First-principles data

formula; symmetry; method; E_form [eV/atom]
AgMnTiTe4; Imma, No. 74; DFT (r2SCAN); -0.52